Calculated properties

Within DFT-PBEsol, the (110) surface of zinc-blende TiC (space group F-43m) (14.9 Å film) (remark: doubtful: the gap is so narrow that the bands may be crossed or inverted) is found to have a calculated minimum direct band gap of 0.307 eV.